Computed values

Ru2FeBi (space group No. 225), in the Ru2FeSn lattice by GGA-PBE (remark: doubtful) -> magnetic moment 1.07 μ_B/atom
B2 PdMn, +3% isotropic strain within the (110) plane by GGA-PBE -> magnetic moment 0.00 μ_B/atom
Fe4Co5Pt (space group No. 65), +0.5% uniaxial strain parallel to [001] by DFT-LDA -> magnetic moment 1.92 μ_B/atom
MnSb2Se4 (space group No. 12), ferromagnetic configuration by HSE03 -> magnetic moment 0.71 μ_B/atom
Gd5Ru3Zn2 (space group No. 199) by PBE+U -> magnetic moment 3.59 μ_B/atom
W8Cr2Re5 (space group No. 136) by GGA-PBE -> magnetic moment 0.17 μ_B/atom
NiZn (space group No. 166), in the CuZn lattice by GGA-PBE -> magnetic moment 0.00 μ_B/atom
W2VN3 (space group No. 174) by optB88-vdW (remark: doubtful) -> magnetic moment 0.10 μ_B/atom
Ca2YFe3O8 (space group No. 123) by PBE+U -> magnetic moment 0.00 μ_B/atom
NaMg14V (space group P-6m2), -0.8% biaxial strain in the (0001) plane by GGA-PBEsol -> magnetic moment 0.21 μ_B/atom
CuMn2AsSe4 (space group No. 8) by mBJ -> magnetic moment 0.00 μ_B/atom
Gd3WB7 (space group No. 63) by PBE+U -> magnetic moment 0.00 μ_B/atom
LiMnCO4 (space group No. 62) by PBE+U -> magnetic moment 0.00 μ_B/atom
Sr5V2Cr3O14 (space group No. 1) by PBE+U -> magnetic moment 0.08 μ_B/atom
Hf3V2Se8Te2 (space group No. 156) by DFT-LDA -> magnetic moment 0.15 μ_B/atom
CuSeO4 (space group Cmcm) by PBEsol+D3 -> magnetic moment 0.17 μ_B/atom
FeCo3Ge2O8 (space group No. 12) by PBE+U -> magnetic moment 0.07 μ_B/atom
WCrTe4 (space group No. 187), +2.4% isotropic strain within the (0001) plane by rev-vdW-DF2 -> magnetic moment 0.35 μ_B/atom
TiNbO4 (space group I-4m2) by LAK -> magnetic moment 0.14 μ_B/atom
Ni2SeO (space group No. 123), pressure: 7.5 GPa by WC -> magnetic moment 0.00 μ_B/atom
Mn6AlGaC2 (space group No. 225) by DFT-LDA -> magnetic moment 0.74 μ_B/atom
SrMn2O3 (space group Cmmm) by GGA-PBE -> magnetic moment 1.17 μ_B/atom
MnOTe (space group No. 44), -1% isotropic strain within the (001) plane by GGA-PBE -> magnetic moment 0.00 μ_B/atom
IrCo2Ni (space group No. 123), pressure: 16 GPa by GGA-PBE (remark: doubtful) -> magnetic moment 0.88 μ_B/atom